Q: What does r²SCAN ΔSCF on r²SCAN+rVV10 geometries give for a surface Ir atom (bonded to 9 Ir, and to Co of the adsorbate; level with the adsorbate-free surface's top heavy atom) beside intact adsorbed CoCp(CO)2 on clean (111) surface of iridium (coverage 0.98 per nm²) (remark: its lab check passed, but had no case like this; partly dissociated, with a bond stretched by over 18%; at best metastable, as a reacted form is lower)?
A: The core-level Ir 4f7/2 binding energy (from the Fermi level, calibrated to one measured line) is 60.36 eV, the core-level Ir 4f7/2 binding-energy shift (relative to the substrate's own line) is -0.45 eV, the initial-state part of the Ir 4f7/2 shift (relative to the substrate's own line) is -0.43 eV and the final-state (screening) part of the Ir 4f7/2 shift (relative to the substrate's own line) is -0.02 eV.